First-principles data

[r2SCAN] rhombohedral HfNbC [#160]: density ρ = 10.33 g/cm³, avg. NN distance r_NN = 2.211 Å, lattice constant a = 3.213 Å, lattice parameter c = 15.29 Å, mean distance d_avg of the 3 nearest atoms from the Hf site = 2.264 Å
[r2SCAN] cubic Ca₂MgWO₆ [#225]: density ρ = 5.391 g/cm³, avg. NN distance r_NN = 2.085 Å, lattice constant a = 7.794 Å, mean distance d_avg of the 12 nearest atoms from the Ca site = 2.756 Å
[PBEsol] A15 V₃Au [#223]: density ρ = 10.45 g/cm³, avg. NN distance r_NN = 2.475 Å, lattice constant a = 4.808 Å, mean distance d_avg of the 12 nearest atoms from the Au site = 2.688 Å [lab value: a = 4.883 Å (A15)]
[PBEsol] hexagonal VAs [#194]: density ρ = 7.119 g/cm³, avg. NN distance r_NN = 2.475 Å, lattice constant a = 3.222 Å, lattice parameter c = 6.532 Å, mean distance d_avg of the 6 nearest atoms from the As site = 2.475 Å [lab value: VAs (Pnma): density 6.28 g/cm³]
[PBEsol] trigonal MoHfC₂ [#164]: density ρ = 10.66 g/cm³, avg. NN distance r_NN = 2.245 Å, lattice constant a = 3.125 Å, lattice parameter c = 5.498 Å, mean distance d_avg of the 6 nearest atoms from the Hf site = 2.316 Å
[PBEsol] matlockite-type SrFI: density ρ = 4.946 g/cm³, avg. NN distance r_NN = 2.790 Å, lattice constant a = 4.211 Å, lattice parameter c = 8.842 Å, mean distance d_avg of the 13 nearest atoms from the I site = 3.770 Å [lab value: a = 4.253, c = 8.833 Å (PbFCl type)]
[r2SCAN] tetragonal ZrTaNb₂N₄ [#99]: density ρ = 9.678 g/cm³, avg. NN distance r_NN = 2.215 Å, lattice constant a = 3.114 Å, lattice parameter c = 9.095 Å, mean distance d_avg of the 6 nearest atoms from the Zr site = 2.244 Å
[PBEsol] trigonal RuAgRh₂ [#156]: density ρ = 12.09 g/cm³, avg. NN distance r_NN = 2.635 Å, lattice constant a = 2.709 Å, lattice parameter c = 8.966 Å, mean distance d_avg of the 12 nearest atoms from the Rh site = 2.699 Å